Simulation summary

DFT (r2SCAN) gives ScPd$_3$Sn [Cmcm, #63] a volume of 17 Å^3/atom.